Computed values

C14 Laves phase CaCd2, after r2SCAN structural relaxation by HSE -> Sharvin conductance per unit area through the (0001) plane 0.346 ×10¹⁵ S/m², Sharvin conductance per unit area through the (10-10) plane 0.370 ×10¹⁵ S/m², Sharvin conductance per unit area through the (11-20) plane 0.390 ×10¹⁵ S/m², Sharvin conductance per unit area through the (10-11) plane 0.392 ×10¹⁵ S/m²
HCOOH* + F* → HCOO* + HF* over Mo(110) at an F precoverage of 10.7 per nm², 1.12 nm² surface supercell by RPBE//rev-vdW-DF2 (remark: the layer rearranges into a higher form than its reference, and a lower one may exist; the layer has a lower arrangement that the search missed) -> ΔE‡ from the separately adsorbed reactants 0.68 eV
H-loss step HfHN(a) → HfN(a) + H(a) on the Hf/N-terminated HfN(100) slab by optB88-vdW//rev-vdW-DF2 (remark: this method puts whole depositions too far uphill; the program warned about an electronic state) -> ΔrE for separately adsorbed species 0.44 eV
bare W(110), reaction [C3H8N]* + Hf(NMe2)4 → NMe2* + [C3H8N]Hf(NMe2)3* (Hf(NMe2)4 = tetrakis(dimethylamido)hafnium) at a full inhibitor layer of trimethylamine (bound by NMe3 → C3H8N* + ½ H2; 3.4 per nm²), less one molecule per cell,, 1.48 nm² cell, gas at 10 Pa by transition-state theory on rev-vdW-DF2//r²SCAN+rVV10 (remark: not checked against measurements; an unconfirmed saddle; with estimated vibrations) -> log10 of the surface reaction rate constant relative to the adsorbed state, k in s⁻¹, T = 250 °C -9.1
F adatom on clean Ru(10-10), coverage of 1.09 nm⁻² by vdW-DF2 (remark: the same calculation in r2SCAN+rVV10 missed its lab check) -> adsorption energy (negative if bound) -4.25 eV, energy of adsorption from half an isolated F2 molecule -3.34 eV
non-crystalline SiO2 with 4.1 surface OH groups per square nanometer, reaction Si(OH)(OtBu)3 → C12H27O4Si* + H* (by O-H scission, opening one of the surface's Si-O bonds; Si(OH)(OtBu)3 = tris(tert-butoxy)(hydroxy)silane), 1.45 nm² surface unit cell by r²SCAN+rVV10 (remark: one patch of a glass that a learned potential made; the slab has a lower form) -> H–O separation at the saddle point for the bond that forms 1.24 Å, O–Si separation at the saddle point for the bond that forms 1.78 Å, O–H separation at the saddle point for the bond that breaks 1.16 Å, O–Si separation at the saddle point for the bond that breaks 1.85 Å, lower bound on the magnitude of the imaginary vibrational frequency at the transition state 971 1/cm, ZPE correction to the transition-state energy, relative to the separated reactants -0.06 eV
InGaZnO4 in P2/m, no. 10, H_i–F_i, Ga and Zn ordered in rows, charge +1, spin 1/2, about C1 symmetry, nucleus: Ga with 4 O at 1.81 to 1.86 Å, 2.6 Å from the atom with the most spin by HSE (remark: a lower, rearranged state exists) -> ⁶⁹Ga nuclear quadrupole coupling eQV_zz/h 16.9 MHz, asymmetry parameter of the electric-field-gradient (EFG) tensor 0.21, integrated spin magnetization in the atom's Voronoi volume -0.008 electrons, site-projected net spin of s character (PAW sphere) -0.003 electrons, integrated p spin density inside the atomic PAW sphere -0.006 electrons
Pd_Mo point defect in suspended monolayer 2H-MoSe2 by HSE -> preferred charge state when the Fermi level lies at the middle of the band gap 0.00 e, most positive stable charge state 1 e, most negative thermodynamically stable charge -1 e
N + Re system (two neutral atoms in free space), lowest electronic state found, classical scattering, repulsive part of the potential, vs. center-of-mass energy by scalar-relativistic PBE0 (remark: not checked against measurements) -> MTCS at 100 eV 2.63 Å², MTCS at 300 eV 1.66 Å², MTCS at 1000 eV 0.862 Å², MTCS at 3000 eV 0.413 Å²
aqueous speciation reaction [TaO(OH)3(H2O)2] + C6H6O = [Ta(C6H5O)(OH)4(H2O)] + H2O, ligand, in any protonation state: phenolate by r²SCAN-D4/SMD//B3LYP-D4 with no outer waters (remark: not checked against measurements, and ωB97M-V/SMD's mean absolute error on binding constants is 8.1 log units) -> log Keq at 25 °C 2.6
amorphous ternary oxide containing gallium and zinc in a mole ratio of 1 to 2, 12 O atoms (those within 4 Å of the defect) at an O vacancy (charge 0; the missing O was bonded to 2 Ga and 1 Zn; nearest metals Ga at 1.6 Å, Ga at 1.6 Å, Zn at 2.9 Å, Zn at 3.4 Å and Zn at 3.4 Å) by r²SCAN (remark: not checked against measurements; a learned potential made the glass; includes a lasting rearrangement of the glass) -> average O 1s XPS binding-energy shift (initial-state approximation, referenced to the same atoms without the defect) -0.22 eV
GaAs in F-43m, no. 216, APB on (112), with a lateral rigid-body shift off the ideal structure, averaged over both inequivalent boundaries by HSE06 on r²SCAN geometries (remark: not checked against measurements; the cell has little or no gap; the two boundaries charge each other, so it depends on their spacing) -> fault energy per unit area 723 mJ/m²
extra Zn atom in porous organosilicate glass (SiCOH) with two methyl groups to three Si, defect charge +2, EF at mid-gap, mean over cells (lowest-energy site in each) by PBEsol on r²SCAN geometries (remark: not checked against measurements; the glass is a bond-switching model) -> solution energy with bulk zinc as the reference state 3.61 eV, solution energy referenced to the isolated Zn atom 2.03 eV
amorphous In-Ga-Zn oxide (In:Ga:Zn = 5:1:3), In atom (bonded to 5 O; to 6 O without the defect; 2.50 Å from the defect) at an O vacancy holding one H (charge +1; as H on metal; the missing O was bonded to 3 In and 1 Zn; nearest metals Zn at 1.8 Å, In at 2.2 Å, In at 2.3 Å, In at 2.5 Å and In at 3.6 Å) by r²SCAN (remark: not checked against measurements; a learned potential made the glass; without the cell's charged background, about 0.2 eV higher per unit of positive charge; with the core hole its sign may differ) -> initial-state ΔBE(In 1s) vs. the In mean in the defect-free film 0.62 eV, initial-state In 1s core-level binding energy shift relative to the same atom in the defect-free structure 0.41 eV
gas-phase reaction SnMe(OH)3 → Sn(OH)3 + Me by CCSD(T)//PBE0-D3(BJ) -> ΔH_diss(298 K) of the bond 294.0 kJ mol⁻¹
gas-phase reaction AlH(CH3)2 → AlH(CH2) + CH4 by r²SCAN-D4//PBE0-D3(BJ) (remark: the same calculation in ωB97M-V missed its lab check on main-group barriers) -> enthalpy of activation at 298 K for a single step 301.2 kJ mol⁻¹